We ran DFT (r2SCAN) on alpha-NiMoO₄ (+1.6% biaxial strain in the (001) plane) (remark: doubtful) and found that its mh* (harmonic average over directions) is 1.430 m_0.